First-principles data

r2SCAN+rVV10 gives ThSnSb (P4/nmm) a formation energy of -0.78 eV per atom. r2SCAN+rVV10 predicts that K₂Mo₅ReS₆ (Pm) has a formation energy of -0.85 eV per atom.